First-principles data

According to HSE06, Ga-site Ni in CuAu-ordered Ga$_{0.5}$Al$_{0.5}$As in No. 115 (alloy with an ordered atomic arrangement) (remark: less sure for a partly filled d or f shell; a charge may not be stable; this method missed its lab check) has a trap level E$_{t}$ − E$_{v}$ (2−/−) of 1.59 eV and a trap depth E$_{c}$ − E$_{t}$ (2−/−) of 0.25 eV.